Simulation summary

When an O atom (bonded to 1 In, 1 Ga and 2 Zn; 2.99 Å from the defect) at interstitial H (charge -1; as H on metal; nearest metals Ga at 1.6 Å, Zn at 2.0 Å, Ga at 2.6 Å, Zn at 3.1 Å and In at 3.2 Å) in low-density a-InGaZnO$_4$ (ρ = 5.53 g/cm³) is calculated with LAK on r2SCAN geometries (remark: such values missed their lab check; a learned potential made the glass; usually not the lowest form at this charge; the sign means little, as η is near 1), the ¹⁷O quadrupolar coupling constant C_Q is 3.15 MHz.
When the reaction O-H* + Ru(tmm)(CO)3 → O-Ru(CO)3(tmm·H)* (Ru(tmm)(CO)3 = tricarbonyl(trimethylenemethane)ruthenium) at a full inhibitor layer of trimethoxy(propyl)silane (bound by Si(nPr)(OMe)3 + H* → SiC5H13O2* + CH4O; 2.8 per nm²) on OH-terminated amorphous SiO$_2$ (4.1 OH nm⁻²) (1.45 nm² cell, gas at 10 Pa) is calculated with transition-state theory on HSE06-D3(BJ)//r2SCAN+rVV10 (remark: not checked against measurements; an upper limit; from a constrained structure, not a true saddle; one patch of a glass that a learned potential made; the final products' energy is unknown; the slab has a lower form; the true top may be higher; with estimated vibrations), the base-10 logarithm of the per-site net rate in s⁻¹ at 150 °C, assuming no competing reactions is -24.5, the base-10 logarithm of the per-site net rate in s⁻¹ at 250 °C, assuming no competing reactions is -20.1 and the base-10 logarithm of the per-site net rate in s⁻¹ at 350 °C, assuming no competing reactions is -17.2.